First-principles data

NbMo4PtAl2 (space group Pm) / mBEEF / atomic volume: 15.2 Å³/atom
CoZn3 (space group I4/mmm), on the lattice of CoNi3 / PBEsol+DMFT / largest lasting magnetic moment of any d shell in the paramagnetic regime: 0.131 μ_B / maximum short-time (τ = 0) d-shell moment: 1.231 μ_B / mass enhancement factor: 1.283
Ca3CdO4 (space group Pmmm, orthorhombic) / evGW0@r²SCAN / calculated smallest direct gap: 4.627 eV / median photon energy of the optical transitions: 10.53 eV
ordered Cs0.25Rb0.25K0.5SrBi (space group I4mm, tetragonal), (001) biaxial strain, ε = -1.6% / r2SCAN / median photon energy of the optical transitions: 3.353 eV / strain energy E_s: 1.928 meV per atom / average in-plane normal stress (+ tensile, − compressive): -0.386 GPa